{"compound": "tetragonal CaRu2BSn2", "space_group": "P4/mmm", "method": "BEEF-vdW", "theoretical band-gap energy [eV]": 0.00}
{"compound": "4Hc-TaSe2", "system": "substitutional W on the Ta site (W_Ta) (site 1 of 2), site fraction 1/12", "method": "r²SCAN+D3(BJ)", "mean density of states in a window of roughly ±0.4 eV centred on E_F [states/eV per atom]": 0.618}
{"compound": "tetragonal Hf3Zr2N5", "space_group": "I4/mmm", "method": "PBEsol", "mean density of states in a window of roughly ±0.4 eV centred on E_F [states/eV per atom]": 0.320}
{"compound": "tetragonal Pd7CuP2", "space_group": "I4/mmm", "method": "PBEsol", "remark": "doubtful", "mean density of states in a window of roughly ±0.2 eV centred on E_F [states/eV per atom]": 0.485}
{"compound": "GaAl2BAs4", "space_group": "Pmm2", "system": "neutral B-on-Ga antisite, 64-atom cell, from the pure elements", "method": "vdW-DF-cx", "remark": "doubtful: it includes the strain energy of another functional's geometry", "E_f [eV]": 1.42}
{"compound": "Hg3ZrS2Cl6", "space_group": "P21/c", "system": "neutral Cl-on-S antisite, 48-atom cell", "method": "PBEsol", "net μ_spin per cell [μB]": 1, "maximum site-projected spin moment [μB]": 0.254}
{"compound": "InBP2", "space_group": "R3m", "system": "(11-20) surface, 3.6 Å film", "method": "PBEsol", "E_vac − E_VBM [eV]": 5.32}
{"compound": "trigonal TlCdCrCl6(11-20) slab", "space_group": "P312", "system": "slab thickness = 6.5 Å", "method": "optB88-vdW", "net magnetic moment μ [μB/atom]": 0.33}
{"compound": "triclinic HfZr3Nb(010) slab", "space_group": "P-1", "system": "slab thickness = 7.0 Å", "method": "PBEsol", "mean density of states in a window of roughly ±0.2 eV centred on E_F [states/eV per atom]": 1.269}
{"compound": "cubic Mn2CoSb", "space_group": "F-43m", "system": "neutral antisite Mn on the Co sublattice (Mn_Co), supercell of 32 atoms", "method": "PBEsol", "remark": "doubtful", "mean density of states in a window of roughly ±0.4 eV centred on E_F [states/eV per atom]": 0.772, "electron spin polarization in an energy window around E_F [%]": 71.64, "net μ_spin per cell [μB]": 30.02, "maximum site-projected spin moment [μB]": 2.990}
{"compound": "monoclinic IrBi2(001) slab", "space_group": "C2/m", "system": "slab thickness = 17.5 Å", "method": "HSE06", "theoretical band-gap energy [eV]": 0.00, "experiment": "bulk IrBi2 (phase not stated): band gap 0 eV (a metal, no gap)"}
{"compound": "KCNSe", "space_group": "P21/c", "system": "(010) surface, 11.2 Å film", "method": "PBEsol", "conduction band minimum below the vacuum level [eV]": 1.74}
{"compound": "Pd2AsTe", "system": "(11-20) slab, roughly 8 angstroms thick", "method": "PBEsol", "lattice constant a [Å]": 5.610, "b lattice parameter [Å]": 6.872, "average nearest-neighbor distance [Å]": 2.540, "out-of-plane distance between the outermost atoms [Å]": 6.444}
{"compound": "tetragonal ZrRuPdGa", "space_group": "I-4m2", "method": "HSE06", "theoretical band-gap energy [eV]": 0.00}
{"compound": "tetragonal Ti2Rh", "space_group": "I4/mmm", "system": "substitutional In on the Rh site (In_Rh), dopant: In, 5.56%", "method": "r2SCAN", "mean density of states in a window of roughly ±0.4 eV centred on E_F [states/eV per atom]": 0.574}
{"compound": "cubic NaLi7", "space_group": "Im-3m", "method": "AM05", "K_0 [GPa]": 12}